We ran HISS on Cd4PbS5 (I4/mmm, #139) and found that its cell volume per atom is 21.4 Å³/atom.
We ran PET-OMat-S (machine-learned potential) on cadmium diarsenide (I4122, #98) and found that its cell volume per atom is 26.6 Å³/atom.
When YHfZr (P3m1, #156) is calculated with SevenNet-l3i5 (machine-learned potential), the cell volume per atom is 26.0 Å³/atom.
When NbCu (P63/mmc) is calculated with PBEsol, the cell volume per atom is 16.0 Å³/atom.